At the DFT-r2SCAN level, a Cd3Li(1 1 0) slab [Pm-3m] shows a surface energy γ of 0.63 J/m².

According to DFT-HSE06, orthorhombic perovskite VScO3 has a computed VBM–CBM gap of 2.71 eV.

According to Ziman's formula (on r²SCAN's electron-phonon coupling, with PBEsol's spin-orbit correction), rock-salt ScSb [Fm-3m] (spin-orbit: if heavy) has a phonon-limited TCR at 300 K (r2SCAN, including any SOC correction) of 0.373 % per K.

According to HSE06+D3, CsZnInAs2 [Pnma] has a computed direct gap Eg^dir of 0.81 eV, a theoretical density of 6.01 g/cm^3 and a decomposition energy (negative if stable) of -23 meV per atom.

At the r²SCAN+rVV10 level, MgAlSbTe [R3m] shows a V/N of 31.2 Å3/atom.

According to DFT-HSE06, WTiO5 [Amm2] (ISPIN = 1) has a computed VBM–CBM gap of 0.75 eV.

According to DFT-HSE06, strontium gallate [P2_1/c] has a computed VBM–CBM gap of 4.92 eV. Measurements on SrGa2O4 (phase not stated) find an optical gap of 4.7 eV (optical absorption).

According to DFT-r2SCAN, ordered CsBr0.5Cl2.5 [P2_1/m] has a theoretical density of 3.07 g/cm^3, a decomposition energy (negative if stable) of 0 meV per atom and a cohesive energy of 2.41 eV per atom.

According to r²SCAN+D4, antimony trisulfide [R-3m] has a net magnetic moment μ of 0.00 Bohr magnetons per atom.

According to DFT-r2SCAN, a Zn4Au3Rb3(0001) slab [P-3m1] has an E_vac − EF of 1.33 eV.

According to r²SCAN+D4, from the optical spectrum, Y3N2F2 [Cmcm] has a conduction-electron plasma energy of 2.11 eV.

According to r²SCAN+rVV10, TlSbSeS [P-1] has a shear modulus of 10 GPa and an elastic modulus (E) of 26 GPa.